{"compound": "trigonal TaMo3S4Se4", "space_group": "P3m1", "method": "PBE", "density of states N(E) averaged over approximately E_F ± 0.4 eV [states/eV per atom]": 0.210}
{"compound": "trigonal ordered Sn0.125Si0.375Ge0.5", "space_group": "P3m1", "system": "Al replacing Si (next to 3 Ge and 1 Si), 1 out of 12", "method": "LDA", "density of states N(E) averaged over approximately E_F ± 0.4 eV [states/eV per atom]": 0.091}
{"compound": "cubic Pt3Al", "space_group": "Pm-3m", "method": "PBE+rVV10L", "density of states N(E) averaged over approximately E_F ± 0.4 eV [states/eV per atom]": 0.608}
{"compound": "rhombohedral Ga2NAs", "space_group": "R3m", "system": "S replacing N, 1 out of 7", "method": "MS2", "density of states N(E) averaged over approximately E_F ± 0.4 eV [states/eV per atom]": 0.111}